[DFT-r2SCAN] BaSb2 in #11: theoretical density = 5.82 g/cm³, formation energy with respect to competing phases = -2 meV per atom, cohesive energy = 3.27 eV atom⁻¹, total DOS at the Fermi energy = 0.07 per eV per atom
[DFT-r2SCAN] CuMn2Te4 in #227: theoretical density = 6.29 g/cm³, formation energy with respect to competing phases = -9 meV per atom, cohesive energy = 3.16 eV atom⁻¹, total DOS at the Fermi energy = 0.40 per eV per atom
[r2SCAN+U] CaCu2Sc2O6 in #139: theoretical density = 4.78 g/cm³, formation energy with respect to competing phases = 312 meV per atom
[DFT-r2SCAN] Nb6AlSb in #200: theoretical density = 8.16 g/cm³, formation energy with respect to competing phases = 27 meV per atom, cohesive energy = 5.88 eV atom⁻¹, total DOS at the Fermi energy = 1.13 per eV per atom
[r2SCAN+rVV10] SrBi2O4 in #12: theoretical density = 7.61 g/cm³, formation energy with respect to competing phases = -24 meV per atom, cohesive energy = 4.54 eV atom⁻¹; vs measured: density 7.392 g/cm³ (from XRD lattice parameters)
[rev-vdW-DF2] AsTeSe2 in #1: theoretical density = 5.02 g/cm³, formation energy with respect to competing phases = 99 meV per atom
[rev-vdW-DF2] Ba3InN in #74: theoretical density = 5.32 g/cm³, formation energy with respect to competing phases = 76 meV per atom, total DOS at the Fermi energy = 1.26 per eV per atom
[DFT-r2SCAN] Zr6ZnSn in #200: theoretical density = 7.03 g/cm³, formation energy with respect to competing phases = 44 meV per atom, cohesive energy = 5.11 eV atom⁻¹, total DOS at the Fermi energy = 1.02 per eV per atom
[DFT-r2SCAN] CaPdAlSi2 in #119: theoretical density = 4.35 g/cm³, formation energy with respect to competing phases = -5 meV per atom, cohesive energy = 4.48 eV atom⁻¹, total DOS at the Fermi energy = 0.21 per eV per atom
[r2SCAN+rVV10] La2Si3 in #44: theoretical density = 4.81 g/cm³, formation energy with respect to competing phases = 71 meV per atom, cohesive energy = 5.29 eV atom⁻¹, total DOS at the Fermi energy = 0.31 per eV per atom
[DFT-r2SCAN] dibarium trisilicate in #14: theoretical density = 3.95 g/cm³, formation energy with respect to competing phases = 0 meV per atom, cohesive energy = 6.34 eV atom⁻¹; vs measured: density 3.93 g/cm³
[r2SCAN+rVV10] AgHg2AlTe4 in I-4: theoretical density = 6.70 g/cm³, formation energy with respect to competing phases = 5 meV per atom, cohesive energy = 2.56 eV atom⁻¹
[r2SCAN+rVV10] CdTeI in #12: theoretical density = 5.47 g/cm³, formation energy with respect to competing phases = 30 meV per atom, cohesive energy = 2.24 eV atom⁻¹
[DFT-r2SCAN] BaGeTeO6 in #149: theoretical density = 5.44 g/cm³, formation energy with respect to competing phases = -55 meV per atom, cohesive energy = 4.76 eV atom⁻¹
[r2SCAN+rVV10] copper tantalum telluride in #215: theoretical density = 7.12 g/cm³, formation energy with respect to competing phases = -70 meV per atom, cohesive energy = 4.14 eV atom⁻¹
[DFT-r2SCAN] MnNiP in Pnma: theoretical density = 6.71 g/cm³, formation energy with respect to competing phases = -60 meV per atom, cohesive energy = 4.39 eV atom⁻¹, total DOS at the Fermi energy = 0.42 per eV per atom
[DFT-r2SCAN] lead zinc niobate in #8: theoretical density = 8.25 g/cm³, formation energy with respect to competing phases = 32 meV per atom, cohesive energy = 5.31 eV atom⁻¹
[r2SCAN+rVV10] ZnAlSbTe in #160: theoretical density = 4.95 g/cm³, formation energy with respect to competing phases = 9 meV per atom, cohesive energy = 3.06 eV atom⁻¹
[DFT-r2SCAN] Zr5Al3N in #193: theoretical density = 5.53 g/cm³, formation energy with respect to competing phases = 52 meV per atom, cohesive energy = 5.69 eV atom⁻¹, total DOS at the Fermi energy = 0.62 per eV per atom
[r2SCAN+rVV10] wurtzite-stannite Cu2ZnGeS4 in Pmn21: theoretical density = 4.46 g/cm³, formation energy with respect to competing phases = 6 meV per atom, cohesive energy = 3.85 eV atom⁻¹; vs measured: density 4.35 g/cm³ (orthorhombic)
[DFT-r2SCAN] chalcopyrite zinc tin antimonide: theoretical density = 5.62 g/cm³, formation energy with respect to competing phases = -38 meV per atom, cohesive energy = 2.55 eV atom⁻¹; vs measured: density 5.752 g/cm³ (chalcopyrite, X-ray)
[DFT-r2SCAN] NaNi2Ge in P63/mmc: theoretical density = 4.98 g/cm³, formation energy with respect to competing phases = 107 meV per atom, cohesive energy = 3.66 eV atom⁻¹, total DOS at the Fermi energy = 0.46 per eV per atom
[DFT-r2SCAN] MgCd2O3 in Cmc21: theoretical density = 5.64 g/cm³, formation energy with respect to competing phases = 85 meV per atom, cohesive energy = 3.81 eV atom⁻¹
[DFT-r2SCAN] Au2TiIn in #225: theoretical density = 12.78 g/cm³, formation energy with respect to competing phases = 79 meV per atom, cohesive energy = 3.82 eV atom⁻¹, total DOS at the Fermi energy = 0.38 per eV per atom
[DFT-r2SCAN] Ba3Ru2O9 in #167: theoretical density = 6.26 g/cm³, formation energy with respect to competing phases = -18 meV per atom, cohesive energy = 5.20 eV atom⁻¹
[DFT-r2SCAN] K3SmO3 in Imma: theoretical density = 3.59 g/cm³, formation energy with respect to competing phases = 57 meV per atom
[r2SCAN+U] Fe2O(PO4) in #15: theoretical density = 4.11 g/cm³, formation energy with respect to competing phases = 2 meV per atom; vs measured: Fe2O(PO4) (α, Pnma): density 4.039 g/cm³ (single crystal)
[DFT-r2SCAN] barium manganese arsenide in #164: theoretical density = 5.26 g/cm³, formation energy with respect to competing phases = 80 meV per atom, cohesive energy = 3.76 eV atom⁻¹
[r2SCAN+rVV10] SnTeS in #14: theoretical density = 4.72 g/cm³, formation energy with respect to competing phases = 89 meV per atom, cohesive energy = 3.29 eV atom⁻¹
[DFT-r2SCAN] Ca3Sn2O7 in #36: theoretical density = 4.99 g/cm³, formation energy with respect to competing phases = 25 meV per atom, cohesive energy = 5.33 eV atom⁻¹
[DFT-r2SCAN] Bi3O2S3 in #139: theoretical density = 7.51 g/cm³, formation energy with respect to competing phases = 33 meV per atom, cohesive energy = 3.46 eV atom⁻¹
[DFT-r2SCAN] BiZn2VO6 in P-1: theoretical density = 6.22 g/cm³, formation energy with respect to competing phases = 3 meV per atom, cohesive energy = 4.62 eV atom⁻¹